First-principles data

| crystal | space group | functional | mean electron mass [m_e] |
|---|---|---|---|
| PbCaSeS | No. 99 | DFT-HSE06 | 0.16 |